Formula; System; Theory; Average Mg–C bond length over 4 bonds to the defect Mg [Å]
4H-silicon carbide; gallium substituting for silicon adjacent to magnesium substituting for silicon (GaSi–MgSi), 4H, q = 0, Cs symmetry; RPBE at r2SCAN's lattice; 2.107